Computed values

r2SCAN with semicore states gives an O atom (bonded to 2 In and 2 Zn at 2.00 to 2.21 Å) in amorphous oxide with a metal composition of In:Ga:Zn = 5:1:6 (defect-free, quenched sample 4) (remark: such values missed their lab check; a learned potential made the glass; the sign means little, as η is near 1) a ¹⁷O quadrupolar coupling constant C_Q of 2.26 MHz.